DFT results

DD-RSH-CAM run on periclase (magnesium oxide), hafnium dopant on a magnesium site (remark: a further charge may be stable) finished: highest stable defect charge state = 2 e, lowest thermodynamically stable charge state = 0.00 e
r2SCAN with HSE06 band edges run on CuAu-ordered GaAlAs2 (P-4m2), Sn on Al's site, an ordered alloy (remark: this method missed its lab check) finished: highest stable defect charge state = 1 e, lowest thermodynamically stable charge state = 0.00 e
DFT-HSE06 run on InAl7N8 (Cm), Zr on In's site, an ordered alloy (remark: a lower state may be missing; a further charge may be stable; this method missed its lab check) finished: highest stable defect charge state = 1 e, lowest thermodynamically stable charge state = 0.00 e
r2SCAN+rVV10 with HSE06 band edges run on rhombohedral molybdenum disulphide, hydrogen dopant on a sulfur site, on the 3a site with 3 Mo neighbours at a mean 2.40 Å (remark: this method missed its lab check) finished: highest stable defect charge state = 1 e, lowest thermodynamically stable charge state = -1 e
DD-RSH-CAM run on monoclinic zirconium dioxide, interstitial arsenic atom (remark: a lower state may be missing; this method missed its lab check) finished: highest stable defect charge state = 5 e, lowest thermodynamically stable charge state = -3 e
DD-RSH-CAM run on β-molybdenum disilicide, interstitial fluorine atom (remark: a lower state may be missing; a charge may not be stable; a further charge may be stable; this method missed its lab check) finished: highest stable defect charge state = 1 e, lowest thermodynamically stable charge state = -1 e
DD-RSH-CAM run on 2H-WS2 (P63/mmc), Au on W's site (remark: a charge may not be stable) finished: highest stable defect charge state = 1 e
r2SCAN with HSE06 band edges run on zincblende boron phosphide (No. 216), oxygen dopant on a phosphorus site (remark: this method missed its lab check) finished: highest stable defect charge state = 1 e
DFT-HSE06 run on 4H-silicon carbide, tin dopant on a carbon site, on the 2b site with 4 Si neighbours at a mean 1.88 Å (remark: a charge may not be stable) finished: highest stable defect charge state = 3 e
DFT-HSE06 run on anatase TiO2 (I41/amd), interstitial Mg (remark: a lower state may be missing; a further charge may be stable; this method missed its lab check) finished: highest stable defect charge state = 2 e, lowest thermodynamically stable charge state = 0.00 e
DD-RSH-CAM run on ordered Hf₀.₅Zr₀.₅O₂ (No. 65), titanium dopant on a zirconium site (remark: the carriers may be the host's own; a charge may not be stable; this method missed its lab check) finished: highest stable defect charge state = 2 e, lowest thermodynamically stable charge state = -2 e
r2SCAN+rVV10 with HSE06 band edges run on Ge4Se3S (P-1), interstitial Al, an ordered alloy (remark: a lower state may be missing; a further charge may be stable) finished: highest stable defect charge state = 3 e, lowest thermodynamically stable charge state = 1 e
DFT-HSE06 run on monoclinic arsenic selenide (No. 14), germanium dopant on an arsenic site, on the 4e site with 3 Se neighbours at a mean 2.42 Å (remark: a further charge may be stable; not checked against measurements) finished: highest stable defect charge state = 1 e, lowest thermodynamically stable charge state = -1 e
DFT-HSE06 run on rhombohedral Sb2Te3 (R-3m), C on Te's site, on the 6c site with 3 Sb neighbours at a mean 3.00 Å (remark: a further charge may be stable; this method missed its lab check) finished: highest stable defect charge state = 0.00 e, lowest thermodynamically stable charge state = -2 e
DFT-HSE06 run on YAl₃N₄ (No. 8), gallium dopant on an yttrium site, an ordered alloy (remark: a charge may not be stable; the carriers may be the host's own) finished: highest stable defect charge state = 2 e
DFT-HSE06 run on zincblende indium arsenide, interstitial palladium atom (remark: a lower state may be missing; a further charge may be stable; a charge may not be stable; this method missed its lab check) finished: highest stable defect charge state = 1 e, lowest thermodynamically stable charge state = 0.00 e
DFT-HSE06 run on interstitial vanadium inside the layer in free-standing monolayer 2H-WSe2 finished: most positive thermodynamically stable charge = 1 e, minimum stable charge state = 0.00 e
DD-RSH-CAM run on gamma-InSe (R3m), interstitial F (remark: a lower state may be missing; this method missed its lab check) finished: highest stable defect charge state = 0.00 e, lowest thermodynamically stable charge state = -1 e
DD-RSH-CAM run on zincblende gallium arsenide (No. 216), interstitial tantalum atom (remark: a lower state may be missing; this method missed its lab check) finished: highest stable defect charge state = 2 e, lowest thermodynamically stable charge state = 0.00 e
DD-RSH-CAM run on β-silicon nitride, germanium dopant on a silicon site finished: highest stable defect charge state = 0.00 e, lowest thermodynamically stable charge state = -2 e
DD-RSH-CAM run on dysprosia (No. 206), interstitial carbon atom (remark: a lower state may be missing; this method missed its lab check) finished: highest stable defect charge state = 4 e, lowest thermodynamically stable charge state = -2 e
DD-RSH-CAM run on YAG (YAG), zirconium dopant on an aluminum site, on the 16a site with 6 O neighbours at a mean 1.92 Å (remark: a lower state may be missing; a further charge may be stable; this method missed its lab check) finished: highest stable defect charge state = 1 e
DFT-HSE06 run on 2H-molybdenum diselenide (No. 194), interstitial carbon atom (remark: a lower state may be missing; this method missed its lab check) finished: highest stable defect charge state = 0.00 e, lowest thermodynamically stable charge state = -2 e
DFT-HSE06 run on rutile germania, interstitial hydrogen atom finished: highest stable defect charge state = 1 e, lowest thermodynamically stable charge state = 0.00 e